Simulation summary

monoclinic PdN6H12O4 (space group C2/m), +2.4% (001) biaxial strain; rev-vdW-DF2; calculated band gap: 0.0 eV
rhombohedral ordered W0.2Mo0.8 (space group R-3m); PET-OMAD-S (machine-learned potential); volume: 16 Å³/atom
NiCO3 (space group R-3c); WC; net moment: 0.0 μB/atom
monoclinic Li2GaScO4 (lithium gallium scandium oxide) (space group C2/m); DFT-PBEsol; volume: 9 Å³/atom